First-principles data

GaAl2As3 [Pmn21]; SevenNet-0 (machine-learned potential); atomic volume: 23.6 Å³ per atom
CoNiCu3 (110) surface [I4mm], 3.5 Å thick film; HSE06 hybrid DFT (remark: doubtful: the cells may be in different spin or electronic states, so their differences needn't come from the stated change); vacuum work function: 4.59 eV
CaRh2GeP [I4mm]; SevenNet-0 (machine-learned potential); bulk modulus B: 106 GPa
chalcopyrite CuGaS2, Te_{S}, 1-in-16 replacement; HSE06 hybrid DFT (remark: doubtful: it includes the strain energy of another functional's geometry); energy of substitution: 1.09 eV
Pb3SnSe2Te2 (010) surface [Cm], 4.4 Å thick film; DFT-LDA; electron affinity (EA): 3.78 eV
In4P2AsSb [Cm], Si substituting for P (site 3 of 4), 1 in 8; DFT (PBEsol); energy of substitution: 1.33 eV
YMn3Al4O12 [Im-3], Cd substituting for Mn, 1 in 6; r2SCAN meta-GGA (remark: not the ground state; doubtful: the moment doesn't fit the electron count, so bands are partly filled on this k-mesh); M_tot per cell: 19.71 Bohr magnetons; largest on-site spin moment: 3.775 Bohr magnetons
SrPdIn [P-62m], (10-10) surface, 19.6 Å film; GAM; vacuum work function: 2.62 eV
KRbU2O6 [Fm-3m], V_{Rb}⁰, 40-atom simulation cell, with respect to the elemental phases; SevenNet-l3i5 (machine-learned potential); energy of formation: 1.71 eV
Rb2LiVS4 [Fddd], Ti_{V}, 1-in-4 replacement; DFT (PBEsol) (remark: doubtful: the moment doesn't fit the electron count, so bands are partly filled on this k-mesh); theoretical largest spacing between adjacent energy levels near the Fermi level: 1.408 eV; theoretical energy of the lowest unoccupied state relative to the highest occupied state: 0.000 eV
InN, Na_{In}, 1-in-24 replacement; r2SCAN meta-GGA; theoretical energy of the lowest unoccupied state relative to the highest occupied state: 0.000 eV
LaY3Ni4O10 [Pm]; r2SCAN meta-GGA; heat of formation: -2.59 eV/atom
Mn2Co4Ga2C [I4/mmm]; PET-OMat-S (machine-learned potential); atomic volume: 11.2 Å³ per atom
CuAl3 [R-3m], (11-20) surface, 5.6 Å film; optB86b-vdW; theoretical band gap Eg: 0.00 eV
MnFe2Si [Fm-3m], Pd_{Fe}, 1-in-16 replacement; DFT (PBEsol); cell length a: 5.554 Å; average nearest-neighbor distance at the 8-coordinate dopant site: 2.482 Å; lattice volume change on a per-atom basis: 1.884 %
Pt4CuAl3 (100) surface [Fmmm], 9.9 Å thick film; r2SCAN meta-GGA; E_surf: 1.82 J/m²
Mg3Sc4Rh [P4/mmm]; HSE06 hybrid DFT; theoretical band gap Eg: 0.00 eV
CsB3H3 [Fm-3m], V_{B}⁰, 28-atom simulation cell, with respect to the elemental phases; DFT (PBEsol); energy of formation: 3.01 eV
La2Co2Ge2N [C2/m], (010) surface, 7.9 Å film; r2SCAN meta-GGA; vacuum work function: 3.72 eV
In2GaAlTe4 [I-42m]; DFT (PBEsol); atomic volume: 28.7 Å³ per atom
2H beta-GaSe, W_{Ga}, 1-in-16 replacement; r2SCAN+D3(BJ); energy of substitution: 4.08 eV
Ni4Zn (110) surface [I4/m], 3.9 Å thick film; r2SCAN meta-GGA; net magnetic moment μ: 0.52 μ_B/atom
TiNbCN [I41md], Ta substituting for Nb, 1 in 8; r2SCAN meta-GGA; energy of substitution: -0.11 eV
Y7Ga3N2 [P2/m], Si_{Ga} (12-fold site), 1-in-6 replacement; r2SCAN+SOC; average DOS within approximately ±0.4 eV of the Fermi level: 0.423 states/eV per atom
CsK2Cl3 (010) surface [Immm], 6.6 Å thick film; HSE06 hybrid DFT; theoretical band gap Eg: 5.93 eV
BaScO3 [Pm-3m], Hf_{Sc}, 1-in-8 replacement; DFT-LDA; average DOS within approximately ±0.4 eV of the Fermi level: 0.923 states/eV per atom
Nb5VW4 [P4/mmm]; DFT (PBEsol); C33: 362.1 GPa; C44: 45.59 GPa; Poisson's ratio (Voigt–Reuss–Hill average): 0.368; polycrystalline longitudinal elastic wave velocity vl: 5.041 km/s; transverse elastic wave velocity in the polycrystal: 2.304 km/s; Debye temperature derived from elastic moduli: 305.1 K
MgZn3Te4, (11-20) slab, ca. 11 Å thick, outermost tellurium exchanged for selenium; HSE06 hybrid DFT; electron affinity (EA): 2.95 eV
AgGa6 [P4/mmm], Sn_{Ga} (12-fold site), 1-in-24 replacement; DFT (PBEsol); average DOS within approximately ±0.4 eV of the Fermi level: 0.370 states/eV per atom
CrRh5 [Amm2]; r2SCAN+rVV10; atomic volume: 13.2 Å³ per atom
PdCu4 (010) surface [C2/m], 5.5 Å thick film; r2SCAN meta-GGA (remark: doubtful); average DOS within approximately ±0.2 eV of the Fermi level: 0.406 states/eV per atom
BaSrCd3Hg [R3m]; AM05; average DOS within approximately ±0.4 eV of the Fermi level: 0.691 states/eV per atom